According to r2SCAN, a (100)-oriented Mg6Pd5HfBr36 surface (C2, monoclinic) has a γ_surf of 0.2 J/m2.
At the r2SCAN level, a (0001)-oriented Sc2Te3 surface (R-3m, rhombohedral) shows an IP of 5.7 eV.
At the r2SCAN level, Na2TbAu2Te4 (C2/m, monoclinic) shows a ΔH_f of -0.9 eV per atom.
At the r2SCAN level, Li7Pt2Ag9Sn6 (P3m1, trigonal) shows a mean atomic volume of 18 Å3/atom.
According to r2SCAN+rVV10, BaSc2Se4 (Pnma, orthorhombic) has a theoretical density of 5.03 g/cm³, an energy above the convex hull of competing phases of -48 meV atom⁻¹ and a cohesive energy (E_coh) of 5.21 eV per atom.
At the r2SCAN+D4 level, Mo13S25 (Pmma, orthorhombic) shows a theoretical density of 4.87 g/cm³, an energy above the convex hull of competing phases of 40 meV atom⁻¹ and a total DOS at the Fermi energy of 0.06 per eV per atom.
According to r2SCAN, a (10-12)-oriented Hf5Sn3 surface (P63/mcm, hexagonal) has a γ_surf of 1.6 J/m2.
According to r2SCAN, a (311)-oriented Co15Ga16Sn surface (Fm-3m, cubic) has a γ_surf of 1.3 J/m2.
At the r2SCAN+rVV10 level, InGa3S5 (R32, rhombohedral) shows a calculated VBM–CBM gap of 1.3 eV.
According to r2SCAN, CuMn2Te6 (Pbca, orthorhombic) has a theoretical density of 6.51 g/cm³, an energy above the convex hull of competing phases of 30 meV atom⁻¹, a cohesive energy (E_coh) of 2.93 eV per atom and a total DOS at the Fermi energy of 0.28 per eV per atom.
According to HSE06, KHfO(AsO4) (Pna21, orthorhombic) has a calculated E_g^dir of 5.67 eV and a calculated fundamental gap including spin–orbit effects of 5.67 eV.
Experimentally, LiGaTe2 (chalcopyrite, I-42d) has a band gap of 2.31 eV. According to r2SCAN+rVV10, LiGaTe2 (P3m1, trigonal) has a calculated VBM–CBM gap of 0.1 eV.